First-principles data

[RPBE] SnGeO4 in Cmmm, neutral Ge vacancy, 24-atom cell: net μ_spin per cell = 4 μB, max. atomic spin moment m_s = 0.477 μB
[PBEsol] MnP-type platinum monogermanide, Sn-for-Ge substitution, 1 in 16: energy of substitution = 0.1 eV
[PBE] GeSi5 in P2/m, neutral H interstitial defect, 24-atom cell, Si-rich: E_f = 1.4 eV
[PBE0@PBE] Ta2O5 (tantalum pentoxide) in Cmmm, (010) facet, 19.5 Å film: electron affinity χ = 3.8 eV [observed: Ta2O5 (phase not stated): electron affinity 3.3 eV]
[rev-vdW-DF2] MgO (magnesium oxide), (110) facet, 4.5 Å film: electron affinity χ = 3.6 eV [observed: MgO (rocksalt, Fm-3m): electron affinity 0.85 eV (300 K)]
[SevenNet-l3i5+D3(BJ) (machine-learned potential)] Cs2CdSeSO6 in R3m: formation energy from the elements = -1.5 eV/atom
[PBEsol+D3(BJ)] Cu2Al3 in P-3m1, (0001) facet, 10.1 Å film: work function Φ = 4.3 eV
[r2SCAN] BN, C substituting for N in a sheet, 1 in 16: electron affinity χ = 4.5 eV